With rev-vdW-DF2, we obtain for the O adatom on the Si-terminated NbSi₂(101̄2) surface (1.0 O atoms per nm², energetically preferred site) a vibrational frequency of O in the fixed host (lowest of three modes) of 301 cm⁻¹, a vibrational frequency of O in the fixed host (middle of three modes) of 355 cm⁻¹ and a vibrational frequency of O in the fixed host (highest of three modes) of 547 cm⁻¹.